With DFT (r2SCAN), we obtain for the (10-10) surface plane of ZrSiC2 in P6_3mc, #186 (5.7 Å thick film) an electron affinity χ of 2.77 eV. Calculations on a 2D sheet of MoSeTe in P-3m1, #164 (2-layer stack) with HSE06@PBE yield an electron affinity χ of 3.21 eV. With HSE06@PBE, we obtain for the (100) surface plane of Ga5P2As3 in Imm2, #44 (5.9 Å thick film) an electron affinity χ of 4.64 eV. Calculations on the (11-20) surface plane of MgZnO2 in R3m, #160 (6.5 Å thick film) with DFT (PBE) yield an electron affinity χ of 3.59 eV.